* EuHfRh₂ in P4/mmm: r2SCAN magnitude of the Hf quadrupole coupling constant 121 MHz, highest NQR transition frequency for Hf 26.0 MHz, main component V_zz of the EFG tensor at Rh 1.63 ×10²¹ V/m², asymmetry parameter of the electric field gradient at Rh 0.00
* CuScSe₂ in Pnma: r2SCAN magnitude of the Sc quadrupole coupling constant 2.09 MHz, highest NQR transition frequency for Sc 0.437 MHz
* MoMn2Ni9 in P4/mmm: r2SCAN magnitude of the Mn quadrupole coupling constant 1.08 MHz, highest NQR transition frequency for Mn 0.323 MHz
* Y₆Bi₂SbTe₃ in C2/m: r2SCAN+rVV10 magnitude of the Sb quadrupole coupling constant 20.5 MHz, highest NQR transition frequency for Sb 6.12 MHz
* C₆H₈ClNO₂ in P2₁/c: r2SCAN+rVV10 magnitude of the Cl quadrupole coupling constant 5.47 MHz, highest NQR transition frequency for Cl 2.82 MHz
* Ca₂Ir₄GeAs₃ in P4̄m2: r2SCAN magnitude of the Ge quadrupole coupling constant 37.0 MHz, highest NQR transition frequency for Ge 6.16 MHz
* SrNiRhSn2 in P4/nmm: r2SCAN magnitude of the Ni quadrupole coupling constant 10.6 MHz, highest NQR transition frequency for Ni 5.30 MHz, main component V_zz of the EFG tensor at Rh 0.83 ×10²¹ V/m², asymmetry parameter of the electric field gradient at Rh 0.00
* Mg₃MnNi₂ in Fd3̄m: r2SCAN magnitude of the Mn quadrupole coupling constant 32.6 MHz, highest NQR transition frequency for Mn 9.78 MHz
* La(OH)Se in P2₁/m: r2SCAN magnitude of the O quadrupole coupling constant 7.10 MHz, highest NQR transition frequency for O 2.13 MHz, main component V_zz of the EFG tensor at H 4.13 ×10²¹ V/m², asymmetry parameter of the electric field gradient at H 0.01, magnitude of the H quadrupole coupling constant 0.286 MHz, highest NQR transition frequency for H 0.215 MHz
* Sr₂Ir₄InSb₃ in P4̄m2: r2SCAN magnitude of the In quadrupole coupling constant 105 MHz, highest NQR transition frequency for In 17.5 MHz
* Ba2MgAg4Sn3 in P-4m2: r2SCAN magnitude of the Mg quadrupole coupling constant 6.07 MHz, highest NQR transition frequency for Mg 1.82 MHz
* HgC₄N₂H₄Br₂ in Imma: r2SCAN+rVV10 magnitude of the Br quadrupole coupling constant 147 MHz, highest NQR transition frequency for Br 74.1 MHz